DFT results

- AgCuGe₂Sr in I-4m2, no. 119: r2SCAN ρ0 × λ (∥ c) 10.83 10⁻¹⁶ Ω m²
- La₃MgN in P4/mmm, no. 123: r2SCAN ρ0 × λ (∥ c) 18.59 10⁻¹⁶ Ω m²
- InNY₃ in Pm-3m, no. 221, +0.75% biaxial strain in the (001) plane: PBEsol ρ0 × λ (∥ c) 23.44 10⁻¹⁶ Ω m², E_strained − E_unstrained 1.627 meV per atom, mean in-plane stress (negative in compression) 1.563 GPa
- GeNiPd in P4/nmm, no. 129: PBEsol ρ0 × λ (∥ c) 32.05 10⁻¹⁶ Ω m²
- AlMg₂Y₃ in P-3m1, no. 164: r2SCAN ρ0 × λ (∥ c) 18.36 10⁻¹⁶ Ω m²
- BaLa₂Mg₃ in P4/mmm, no. 123: r2SCAN ρ0 × λ (∥ c) 26.41 10⁻¹⁶ Ω m²
- Al₂Cu₃ in I4/mmm, no. 139: PBEsol ρ0 × λ (∥ c) 11.87 10⁻¹⁶ Ω m²
- Al₂In₂La in I4/mmm, no. 139: r2SCAN ρ0 × λ (∥ c) 11.88 10⁻¹⁶ Ω m²
- AuGaZn₂ in P4/mmm, no. 123: PBEsol ρ0 × λ (∥ c) 11.49 10⁻¹⁶ Ω m²
- Al₂Zn₃ in I4/mmm, no. 139: PBEsol ρ0 × λ (∥ c) 6.942 10⁻¹⁶ Ω m²
- SiZn₄ in I-42m, no. 121: PBEsol ρ0 × λ (∥ c) 9.711 10⁻¹⁶ Ω m²
- Ge₂Pt₃ in P-3m1, no. 164, on the lattice of Rh3Ge2: PBEsol ρ0 × λ (∥ c) 8.661 10⁻¹⁶ Ω m²